Task: estimate the vdW-DF-cx result for cubic perovskite BaNbO3 (space group Pm-3m).
Answer: calculated band gap 0.00 eV

Q: What does r2SCAN give for PbSe2Zn (space group #122)?
A: The calculated band gap is 1.31 eV.

Q: What does HSE06 give for SnTe5Zn4 (space group #166)?
A: The calculated band gap is 0.00 eV.

Task: estimate the HSE12 result for CoRu7 (space group #225) (+0.8% (001) biaxial strain).
Answer: calculated band gap 0.00 eV